- 3R-CuLaO2: r2SCAN meta-GGA magnetic moment 0.0 μB/atom
- CsCuS (Cmcm): GGA-PBE volume 39 Å³/atom
- MoHfTe2S2 (P3m1): GGA-PBEsol density 6.83 g/cm³, states at Fermi level 0.17 per eV per atom
- RuMn3Y2 (P63/mmc): r2SCAN meta-GGA density 6.53 g/cm³, cohesive energy 4.23 eV/atom, states at Fermi level 0.85 per eV per atom